Relaxed structures from a DFT study of interstitial Be at the Ga core of the 90° Shockley partial in GaSb (F-43m)

They can include metastable forms and reference structures, such as a clean host or a free molecule. Learned potentials proposed many of the starting structures, and made any amorphous part.

The defect in the dipole's cell (BeGa288Sb288, charge +2), relaxed in r2SCAN:
577
Lattice="21.2393 -21.3152 0.0118 23.7565 21.3152 -0.032 0 0 17.3492" pbc="T T T"
Sb 24.476 -14.644 0.002
Ga 19.478 -13.75 0.008
Sb 11.88 -11.106 0.013
Sb 19.441 -11.088 0.007
Sb 26.913 -11.066 0
Ga 21.949 -10.204 0.005
Sb 29.426 -7.557 -0.002
Sb 21.984 -7.545 0.008
Ga 16.984 -6.657 0.001
Ga 24.49 -6.652 0.005
Ga 31.919 -6.699 0.02
Ga 9.3 -6.641 0.004
Sb 31.969 -4.05 0.018
Sb 17.109 -3.993 -0.005
Sb 24.612 -3.992 0.006
Ga 4.141 -3.111 0
Ga 19.662 -3.111 0.006
Ga 27.123 -3.096 -0.002
Sb 20.024 -0.464 0.001
Ga 8.561 0.423 0.009
Ga 1.216 0.452 0.012
Sb 22.853 3.106 0.004
Sb 38.349 3.058 0
Sb 15.47 3.248 0.029
Ga 25.38 4.013 0
Ga 40.843 4.015 -0.017
Ga 17.977 4.058 0.027
Sb 33.095 6.599 0.02
Sb 18.054 6.687 0.017
Sb 25.497 6.668 0.001
Ga 13.123 7.542 -0.013
Ga 28.021 7.545 0.002
Ga 35.626 7.513 -0.011
Ga 20.545 7.563 0.006
Sb 13.119 10.17 -0.005
Sb 20.568 10.208 0.006
Sb 28.06 10.208 -0.005
Ga 15.604 11.039 0.033
Ga 23.057 11.105 -0.006
Ga 30.578 11.088 0.007
Sb 23.02 13.76 -0.012
Sb 30.551 13.758 -0.015
Ga 18.053 14.568 -0.014
Ga 25.512 14.651 -0.019
Sb 25.404 17.308 -0.029
Ga 20.404 18.178 -0.022
Sb 3.759 -0.455 0.059
Ga 33.073 3.906 0.067
Sb 15.582 13.675 0.072
Ga 34.47 -3.262 0.189
Ga 15.067 0.674 0.328
Sb 34.992 -0.683 0.693
Ga 12.725 0.582 1.246
Sb 37.631 -0.66 1.913
Sb 13.227 -3.876 1.996
Sb 30.621 -11.085 2.146
Ga 13.172 -6.576 2.092
Sb 31.106 -0.499 2.122
Ga 26.284 0.462 2.096
Ga 42.515 0.471 2.13
Sb 11.758 3.089 2.143
Ga 6.993 4.086 2.103
Ga 9.396 7.608 2.092
Sb 21.653 17.283 2.145
Ga 24.12 18.192 2.139
Sb 23.779 20.851 2.144
Sb 18.384 -18.195 2.171
Ga 20.869 -17.29 2.173
Sb 20.746 -14.639 2.172
Sb 28.17 -14.598 2.151
Ga 15.654 -13.802 2.175
Ga 23.234 -13.748 2.169
Sb 15.651 -11.114 2.167
Sb 23.196 -11.095 2.17
Ga 33.124 -10.281 2.165
Ga 10.621 -10.183 2.185
Ga 18.174 -10.214 2.178
Ga 25.683 -10.195 2.172
Sb 33.114 -7.658 2.169
Sb 10.634 -7.484 2.164
Sb 18.214 -7.541 2.186
Sb 25.713 -7.546 2.172
Ga 20.741 -6.661 2.18
Ga 28.208 -6.67 2.165
Sb 5.447 -3.973 2.18
Sb 20.87 -3.998 2.187
Sb 28.304 -4.015 2.166
Ga 38.007 -3.274 2.166
Ga 30.8 -3.156 2.189
Ga 15.865 -3.074 2.15
Ga 23.397 -3.092 2.172
Ga 7.958 -3.049 2.202
Sb 16.456 -0.457 2.247
Sb 23.733 -0.444 2.155
Ga 5.03 0.478 2.211
Ga 18.945 0.454 2.206
Sb 4.569 3.118 2.159
Sb 19.151 3.106 2.184
Sb 26.635 3.107 2.156
Ga 36.933 3.853 2.162
Ga 21.652 4.008 2.176
Ga 29.207 3.966 2.161
Ga 14.245 4.083 2.203
Sb 29.293 6.64 2.161
Sb 36.883 6.562 2.151
Sb 14.312 6.711 2.188
Sb 21.763 6.661 2.173
Ga 16.82 7.532 2.187
Ga 31.839 7.496 2.202
Ga 24.263 7.564 2.169
Sb 16.839 10.171 2.196
Sb 24.303 10.222 2.165
Sb 31.865 10.192 2.173
Ga 19.319 11.073 2.174
Ga 26.809 11.113 2.161
Sb 19.286 13.722 2.17
Sb 26.785 13.777 2.154
Ga 21.761 14.629 2.158
Ga 29.293 14.673 2.155
Ga 35.589 -6.814 2.279
Sb 7.625 -0.378 2.324
Sb 34.287 3.007 2.29
Sb 35.563 -4.185 2.378
Ga 33.553 0.441 2.61
Be 11.035 1.06 3.458
Sb 12.806 -0.524 3.905
Ga 12.024 -3.112 4.241
Sb 41.233 -0.465 4.237
Ga 29.875 0.447 4.242
Ga 38.656 0.449 4.196
Sb 22.119 -18.2 4.341
Ga 24.585 -17.288 4.344
Sb 16.968 -14.655 4.338
Sb 24.469 -14.643 4.341
Ga 19.477 -13.762 4.339
Ga 26.941 -13.748 4.338
Sb 11.881 -11.118 4.348
Sb 19.445 -11.102 4.34
Sb 26.9 -11.107 4.338
Ga 14.393 -10.175 4.326
Ga 21.952 -10.214 4.34
Ga 29.383 -10.246 4.326
Sb 21.989 -7.556 4.341
Sb 29.38 -7.616 4.334
Sb 14.414 -7.479 4.3
Ga 31.881 -6.848 4.338
Ga 24.491 -6.654 4.339
Ga 9.381 -6.552 4.343
Sb 31.882 -4.233 4.333
Sb 24.611 -3.999 4.335
Sb 9.379 -3.838 4.337
Ga 4.117 -3.113 4.338
Ga 27.116 -3.106 4.331
Sb 3.765 -0.453 4.33
Sb 27.387 -0.453 4.306
Ga 1.25 0.465 4.314
Sb 15.457 3.122 4.326
Sb 22.868 3.107 4.341
Sb 38.318 3.092 4.315
Sb 8.149 3.299 4.334
Ga 25.397 4.008 4.328
Ga 40.84 4.002 4.301
Ga 10.578 4.253 4.343
Sb 25.513 6.671 4.33
Sb 10.643 6.846 4.279
Ga 20.531 7.541 4.34
Ga 35.627 7.497 4.331
Ga 28.037 7.558 4.326
Sb 13.124 10.244 4.348
Sb 20.561 10.189 4.337
Sb 28.084 10.23 4.324
Ga 23.049 11.096 4.334
Ga 30.607 11.129 4.332
Sb 23.014 13.751 4.328
Sb 30.611 13.818 4.318
Ga 18.059 14.598 4.348
Ga 25.505 14.643 4.32
Sb 25.39 17.299 4.309
Ga 20.414 18.2 4.309
Ga 16.96 -6.624 4.353
Sb 39.222 -4.071 4.36
Sb 17.059 -3.949 4.368
Ga 19.634 -3.09 4.353
Sb 20.003 -0.444 4.432
Ga 15.277 0.472 4.399
Ga 22.553 0.458 4.364
Sb 30.433 3.062 4.358
Ga 17.955 4.003 4.352
Sb 18.038 6.649 4.353
Sb 33.089 6.588 4.403
Ga 13.141 7.629 4.353
Ga 15.626 11.043 4.373
Sb 15.608 13.666 4.41
Ga 34.292 -3.29 4.544
Ga 8.868 0.761 4.461
Ga 33.056 3.892 4.465
Sb 33.803 -0.697 5.067
Ga 11.265 0.688 5.846
Sb 31.153 -0.671 6.262
Sb 37.669 -0.506 6.428
Ga 42.497 0.458 6.41
Sb 11.819 3.232 6.415
Sb 23.809 20.869 6.447
Sb 18.358 -18.205 6.506
Ga 20.852 -17.304 6.509
Sb 20.734 -14.649 6.513
Sb 28.172 -14.579 6.528
Ga 23.226 -13.76 6.515
Ga 15.702 -13.75 6.506
Sb 15.674 -11.079 6.491
Sb 23.185 -11.106 6.514
Sb 30.624 -11.072 6.505
Ga 10.621 -10.188 6.518
Ga 18.195 -10.203 6.507
Ga 25.673 -10.211 6.507
Ga 33.118 -10.243 6.532
Sb 25.695 -7.564 6.51
Sb 33.111 -7.619 6.536
Sb 10.632 -7.49 6.516
Sb 18.233 -7.54 6.504
Ga 20.756 -6.66 6.508
Ga 28.189 -6.707 6.506
Ga 13.17 -6.593 6.494
Sb 28.255 -4.065 6.507
Sb 5.444 -3.982 6.496
Sb 20.884 -4.002 6.507
Sb 13.232 -3.898 6.487
Ga 30.745 -3.271 6.482
Ga 37.966 -3.17 6.508
Ga 23.411 -3.099 6.507
Ga 7.945 -3.039 6.481
Sb 23.758 -0.452 6.521
Sb 7.493 -0.376 6.461
Ga 4.954 0.478 6.482
Ga 26.266 0.479 6.497
Sb 4.576 3.126 6.501
Sb 19.131 3.093 6.526
Sb 26.616 3.121 6.508
Ga 14.331 4.043 6.506
Ga 21.645 3.995 6.507
Ga 29.167 4.003 6.497
Ga 37.038 3.984 6.522
Ga 6.996 4.11 6.549
Sb 14.333 6.683 6.503
Sb 21.758 6.655 6.508
Sb 29.278 6.666 6.505
Sb 36.949 6.651 6.498
Ga 16.828 7.539 6.525
Ga 31.815 7.536 6.539
Ga 9.405 7.617 6.485
Ga 24.264 7.553 6.499
Sb 16.846 10.177 6.54
Sb 24.304 10.214 6.499
Sb 31.856 10.217 6.51
Ga 19.331 11.064 6.508
Ga 26.811 11.103 6.494
Sb 19.303 13.707 6.501
Sb 26.785 13.769 6.486
Ga 21.767 14.645 6.494
Ga 29.293 14.664 6.483
Sb 21.662 17.302 6.483
Ga 24.133 18.207 6.478
Ga 35.599 -6.8 6.585
Ga 15.826 -3.024 6.556
Ga 18.697 0.452 6.59
Sb 34.519 3.058 6.635
Sb 35.57 -4.171 6.65
Sb 16.088 -0.364 6.757
Ga 35.242 0.488 6.944
Sb 11.052 -0.444 8.26
Ga 11.724 -3.062 8.549
Ga 30.14 0.449 8.546
Ga 38.908 0.435 8.546
Sb 14.448 -7.532 8.642
Sb 27.554 -0.457 8.6
Sb 41.392 -0.468 8.614
Sb 30.469 3.09 8.638
Ga 10.668 4.113 8.635
Sb 10.646 6.735 8.632
Sb 25.42 17.319 8.644
Sb 22.115 -18.206 8.677
Ga 24.582 -17.3 8.685
Sb 16.971 -14.64 8.681
Sb 24.48 -14.645 8.681
Ga 19.479 -13.75 8.684
Ga 26.939 -13.7 8.689
Sb 11.88 -11.107 8.691
Sb 19.442 -11.088 8.683
Sb 26.914 -11.062 8.682
Ga 14.404 -10.21 8.666
Ga 21.95 -10.203 8.683
Ga 29.403 -10.19 8.675
Sb 29.425 -7.551 8.68
Sb 21.985 -7.544 8.685
Ga 16.985 -6.657 8.675
Ga 24.491 -6.652 8.682
Ga 31.92 -6.698 8.698
Ga 9.302 -6.634 8.681
Sb 39.212 -4.101 8.652
Sb 9.211 -3.961 8.677
Sb 17.11 -3.994 8.675
Sb 24.612 -3.992 8.682
Sb 31.969 -4.049 8.694
Ga 4.158 -3.095 8.678
Ga 19.661 -3.11 8.679
Ga 27.124 -3.098 8.675
Sb 20.019 -0.464 8.685
Sb 3.844 -0.433 8.704
Ga 1.275 0.457 8.666
Ga 8.578 0.477 8.708
Ga 22.532 0.461 8.663
Sb 8.251 3.142 8.664
Sb 22.855 3.107 8.681
Sb 38.349 3.059 8.675
Sb 15.524 3.241 8.707
Ga 33.071 3.905 8.743
Ga 25.38 4.014 8.675
Ga 40.843 4.016 8.658
Ga 18.004 4.067 8.691
Sb 33.095 6.598 8.696
Sb 18.071 6.696 8.692
Sb 25.498 6.67 8.675
Ga 28.021 7.548 8.676
Ga 35.625 7.513 8.665
Ga 13.132 7.573 8.672
Ga 20.557 7.573 8.679
Sb 13.126 10.195 8.669
Sb 20.578 10.217 8.68
Sb 28.062 10.212 8.67
Ga 15.612 11.053 8.709
Ga 23.066 11.114 8.668
Ga 30.579 11.092 8.681
Sb 15.586 13.687 8.746
Sb 23.03 13.769 8.662
Sb 30.554 13.765 8.663
Ga 18.058 14.576 8.661
Ga 25.522 14.661 8.656
Ga 20.407 18.183 8.652
Ga 34.47 -3.261 8.865
Ga 14.963 0.681 9.024
Sb 34.991 -0.682 9.37
Ga 12.683 0.675 10.026
Sb 37.632 -0.659 10.587
Sb 13.237 -3.874 10.681
Sb 11.876 3.148 10.744
Sb 18.385 -18.196 10.844
Ga 20.87 -17.293 10.848
Sb 20.748 -14.641 10.847
Sb 28.18 -14.608 10.833
Ga 23.236 -13.75 10.847
Sb 15.65 -11.114 10.844
Sb 23.197 -11.096 10.847
Sb 30.625 -11.09 10.832
Ga 33.125 -10.28 10.846
Sb 33.115 -7.657 10.847
Sb 10.633 -7.472 10.845
Ga 28.209 -6.671 10.85
Ga 13.173 -6.566 10.767
Sb 28.304 -4.016 10.845
Ga 38.008 -3.273 10.841
Ga 15.864 -3.051 10.82
Ga 23.394 -3.091 10.847
Sb 31.107 -0.5 10.798
Sb 23.731 -0.442 10.83
Ga 26.282 0.463 10.771
Ga 42.533 0.471 10.793
Sb 4.584 3.103 10.838
Sb 26.631 3.108 10.833
Ga 36.933 3.853 10.837
Ga 29.204 3.967 10.837
Ga 7.009 4.072 10.807
Ga 14.282 4.158 10.833
Sb 29.292 6.641 10.837
Sb 36.883 6.563 10.827
Sb 21.763 6.66 10.848
Ga 9.406 7.602 10.795
Ga 24.262 7.565 10.844
Sb 24.304 10.223 10.84
Sb 31.865 10.196 10.848
Ga 19.334 11.092 10.849
Ga 26.809 11.115 10.837
Sb 19.295 13.737 10.844
Sb 26.788 13.778 10.829
Ga 21.769 14.639 10.832
Ga 29.295 14.678 10.834
Sb 21.66 17.291 10.818
Ga 24.129 18.197 10.809
Sb 23.806 20.858 10.794
Ga 15.654 -13.802 10.85
Ga 10.619 -10.173 10.861
Ga 18.173 -10.213 10.853
Ga 25.683 -10.194 10.853
Sb 18.213 -7.539 10.862
Sb 25.713 -7.545 10.85
Ga 20.74 -6.659 10.855
Sb 5.457 -3.971 10.857
Sb 20.867 -3.995 10.863
Ga 30.8 -3.157 10.866
Ga 7.961 -3.028 10.89
Sb 16.422 -0.436 10.919
Ga 5.084 0.464 10.896
Ga 18.913 0.452 10.882
Sb 19.148 3.105 10.861
Ga 21.646 4.006 10.853
Sb 14.353 6.764 10.861
Ga 31.838 7.499 10.877
Ga 16.849 7.569 10.861
Sb 16.857 10.198 10.871
Ga 35.59 -6.813 10.956
Sb 7.676 -0.361 11.04
Sb 34.287 3.006 10.965
Sb 35.564 -4.184 11.053
Ga 33.552 0.441 11.287
Sb 12.678 -0.399 12.541
Ga 12.07 -2.991 12.896
Sb 41.242 -0.465 12.901
Ga 29.875 0.448 12.917
Ga 38.662 0.449 12.867
Ga 10.655 4.119 12.937
Sb 10.653 6.742 12.944
Sb 22.117 -18.204 13.014
Ga 24.585 -17.298 13.014
Sb 16.967 -14.655 13.012
Sb 24.473 -14.651 13.015
Ga 19.476 -13.762 13.013
Ga 26.946 -13.755 13.014
Sb 11.88 -11.113 13.022
Sb 19.444 -11.101 13.014
Sb 26.902 -11.113 13.015
Ga 29.388 -10.259 13.013
Ga 14.391 -10.168 13.001
Ga 21.95 -10.213 13.014
Sb 21.987 -7.555 13.015
Sb 29.383 -7.626 13.016
Sb 14.411 -7.473 12.975
Ga 31.881 -6.852 13.017
Ga 24.488 -6.652 13.015
Ga 16.957 -6.616 13.026
Ga 9.383 -6.513 13.021
Sb 31.883 -4.236 13.01
Sb 39.223 -4.073 13.034
Sb 24.609 -3.997 13.01
Sb 17.051 -3.943 13.038
Sb 9.41 -3.8 13.017
Ga 4.112 -3.121 13.011
Ga 19.625 -3.087 13.028
Ga 27.114 -3.103 13.007
Sb 3.756 -0.461 12.992
Sb 27.386 -0.451 12.98
Ga 1.248 0.46 12.981
Ga 22.546 0.458 13.038
Sb 15.433 3.101 12.97
Sb 22.859 3.108 13.021
Sb 30.433 3.063 13.033
Sb 38.318 3.091 12.989
Sb 8.194 3.232 12.998
Ga 17.92 3.99 13.022
Ga 25.389 4.008 13.006
Ga 40.84 4.001 12.974
Sb 18.034 6.641 13.025
Sb 25.511 6.671 13.006
Ga 20.524 7.535 13.014
Ga 35.626 7.5 13.005
Ga 13.125 7.608 13.023
Ga 28.036 7.559 13.001
Sb 13.119 10.227 13.025
Sb 20.559 10.185 13.011
Sb 28.085 10.232 12.999
Ga 15.62 11.035 13.048
Ga 23.046 11.093 13.009
Ga 30.608 11.136 13.006
Sb 23.011 13.748 13.002
Sb 30.617 13.826 12.994
Ga 18.057 14.596 13.022
Ga 25.5 14.639 12.994
Sb 25.386 17.294 12.982
Ga 20.415 18.199 12.982
Sb 19.997 -0.441 13.099
Ga 15.155 0.433 13.058
Ga 33.056 3.894 13.14
Sb 33.089 6.59 13.077
Sb 15.606 13.66 13.086
Ga 34.292 -3.292 13.22
Ga 8.786 0.665 13.319
Sb 33.803 -0.699 13.743
Ga 11.065 0.651 14.331
Sb 31.153 -0.671 14.937
Sb 37.673 -0.509 15.1
Ga 42.492 0.454 15.082
Sb 11.808 3.121 15.079
Ga 14.283 4.011 15.143
Ga 9.425 7.551 15.143
Sb 23.8 20.865 15.115
Sb 18.355 -18.208 15.18
Ga 20.848 -17.306 15.181
Sb 20.733 -14.651 15.186
Sb 28.176 -14.606 15.197
Ga 23.224 -13.761 15.184
Ga 15.701 -13.748 15.18
Sb 15.672 -11.076 15.165
Sb 23.184 -11.107 15.186
Sb 30.633 -11.122 15.18
Ga 33.115 -10.257 15.208
Ga 10.62 -10.18 15.19
Ga 18.193 -10.2 15.18
Ga 25.671 -10.211 15.178
Sb 25.694 -7.564 15.184
Sb 33.11 -7.632 15.213
Sb 10.632 -7.482 15.185
Sb 18.23 -7.537 15.177
Ga 20.753 -6.659 15.182
Ga 28.188 -6.706 15.179
Ga 13.165 -6.568 15.163
Sb 28.254 -4.064 15.181
Sb 5.422 -4.014 15.169
Sb 20.881 -4.001 15.18
Sb 13.217 -3.873 15.151
Ga 30.744 -3.271 15.157
Ga 37.966 -3.174 15.182
Ga 7.914 -3.066 15.156
Ga 23.408 -3.097 15.182
Ga 15.811 -3.028 15.23
Sb 23.757 -0.451 15.193
Sb 7.322 -0.449 15.219
Ga 4.844 0.455 15.199
Ga 26.265 0.48 15.171
Sb 4.571 3.113 15.17
Sb 19.104 3.093 15.202
Sb 26.615 3.122 15.182
Ga 21.624 3.991 15.187
Ga 29.167 4.004 15.172
Ga 37.04 3.984 15.196
Ga 7.005 4.08 15.175
Sb 21.75 6.649 15.184
Sb 14.326 6.655 15.17
Sb 29.278 6.667 15.179
Sb 36.949 6.652 15.171
Ga 16.814 7.527 15.192
Ga 24.256 7.546 15.176
Ga 31.816 7.538 15.213
Sb 16.84 10.166 15.214
Sb 24.296 10.204 15.174
Sb 31.857 10.219 15.184
Ga 19.324 11.057 15.181
Ga 26.802 11.091 15.169
Sb 19.299 13.701 15.176
Sb 26.771 13.752 15.161
Ga 21.762 14.64 15.168
Ga 29.275 14.641 15.156
Sb 21.657 17.298 15.157
Ga 24.127 18.203 15.151
Ga 35.597 -6.807 15.26
Sb 35.57 -4.177 15.325
Ga 18.693 0.452 15.258
Sb 34.52 3.058 15.308
Sb 16.091 -0.369 15.39
Ga 35.245 0.487 15.616
Sb 11.036 -0.436 16.84
Ga 11.704 -3.03 17.217
Ga 30.14 0.45 17.22
Ga 38.907 0.432 17.221
Ga 24.575 -17.298 17.344
Ga 26.937 -13.704 17.345
Ga 14.403 -10.204 17.34
Ga 29.405 -10.199 17.331
Sb 14.445 -7.524 17.309
Sb 39.209 -4.107 17.328
Sb 9.206 -3.971 17.344
Sb 27.554 -0.456 17.273
Sb 41.391 -0.471 17.291
Ga 22.536 0.46 17.336
Sb 8.199 3.092 17.32
Sb 30.471 3.091 17.311
Ga 10.615 4.029 17.257
Sb 10.648 6.667 17.316
Sb 22.108 -18.206 17.352
Sb 16.97 -14.641 17.354
